AuOSY (Cmme) by mBEEF (remark: doubtful: it includes the strain energy of another functional's geometry) → formation energy -2.14 eV/atom